Crystal	Space group	Theory	r2SCAN+vdW rms vibrational amplitude of Sb per Cartesian direction at 298 K [Å]
zirconium rhodium antimonide ZrRhSb	F4̄3m, No. 216	r²SCAN+rVV10, harmonic	0.0637
half-Heusler lithium zinc antimonide	-	r²SCAN+rVV10, harmonic	0.1006